When the reaction Hf-O + HF → Hf-F + H-O of one molecule with one Hf-O bond in Hf2Si2O5N2 with an amorphous structure (one 2.04 Å bond picked for low TS energy and forming Hf–O–Hf angles of 100° and 143°, with 2 N and 3 O on the attacked Hf and 3 Hf on the leaving O) is calculated with r²SCAN+rVV10 (remark: barely checked against measurements; a learned potential made the glass; probably about 0.2 eV too low, to judge by coupled cluster on molecules; the search is unsure in glasses with a metal; the attacked bond doesn't fully break), the saddle-point energy (isolated molecule + pristine glass taken as zero) is -0.79 eV and the barrier to reaction from the molecule's energetically most favourable state beside the bond is 0.10 eV.

When the gas-phase DI channel e⁻ + GeH(NH2)3 → 2e⁻ + Ge(NH2)3⁺ + H is calculated with ωB97M-V//ωB97X-D3(BJ) (remark: not checked against measurements), the thermodynamic threshold energy at 0 K is 9.44 eV.

We ran r²SCAN+rVV10 on a surface O atom (bonded to 4 Zn; 2.6 Å below the surface's top heavy atom; one of 4 alike) of fluorinated wurtzite ZnO(10-10), with 11.9 F per nm² (remark: the surface is metastable, as it has a lower form) and found that its smallest bond length d(O–Zn) is 1.93 angstrom and its d_max(O–Zn) is 2.09 angstrom.

We ran harmonic transition-state theory on rev-vdW-DF2 on the reaction B2* → 2 B* on Si-terminated C54-TiSi2(111) (remark: this method missed its lab check on barriers; the surface itself rearranges; the saddle has no imaginary mode on a rigid slab; the barrier may be too low, as DFT didn't follow the whole path) and found that its log10 of the reverse rate constant in s⁻¹ at 300 °C, per site at unit coverages is 1.9.

We ran HSE06 on r²SCAN geometries on a Zn atom (bonded to 3 O; to 4 O without the defect; 1.93 Å from the defect) at an O vacancy (charge 0; the missing O was bonded to 1 Ga and 2 Zn; nearest metals Zn at 1.5 Å, Ga at 1.7 Å, Zn at 1.9 Å, Zn at 3.2 Å and Zn at 3.5 Å) in melt-quenched amorphous InGaZnO4 (quench rate 3 K/ps) (remark: such values missed their lab check; a learned potential made the glass) and found that its zinc-67 quadrupolar coupling C_Q is -40.4 MHz.

We ran DFT-LDA on polar orthorhombic (Pca21) HfO2 with Sc on 3.12% of the cation sites and Ta on 3.12% of the cation sites (stress-free, one quasi-random Hf30ScTaO64 cell) (remark: not checked against measurements) and found that its one third of the trace of the optical dielectric tensor is 5.20.

We ran HISS on a Te substitutional on O (TeO) in monoclinic HfO2 (O site, CN = 3 (Hf), d_avg = 2.08 Å, M = 0 μB (q = +2), 1 μB (q = +1)) (remark: it has rearranged away from the named sites; one charge is never the lowest (negative U); from an extrapolated curve; such barriers missed their lab check, and real ones can be far lower) and found that its classical barrier for electron capture at charge state +2 (configuration-coordinate diagram) is 0.16 eV.

When the reaction MoOCl4 → MoOCl4* (between the inhibitors) at a full inhibitor layer of butanal (bound by butanal → C4H7O* + ½ H2; 5.9 per nm²), less one molecule per cell, on pristine Mo(110) (A = 1.54 nm² per cell) is calculated with rev-vdW-DF2//r²SCAN+rVV10 (remark: not checked against measurements; the adsorbed precursor is ionized, so this holds only at about one per cell; the top may be a constrained point on the way into the layer), the transition-state energy relative to the adsorbed state is 0.79 eV.